When an O atom (bonded to 1 In and 3 Ga; to 1 In and 2 Ga without the defect; 3.44 Å from the defect) at an O vacancy holding one H (charge -1; as H on metal; the missing O was bonded to 1 In, 1 Ga and 2 Zn; nearest metals Ga at 2.0 Å, In at 2.1 Å, Zn at 2.3 Å, Zn at 2.4 Å and In at 3.6 Å) in amorphous InGaZnO4 is calculated with LAK on r2SCAN geometries (remark: such values missed their lab check; a learned potential made the glass; it may ionize in a larger cell; metals trap two of the electrons, and in HSE06 such forms are almost never as stable as charge +1), the quadrupole coupling C_Q of ¹⁷O is -2.05 MHz.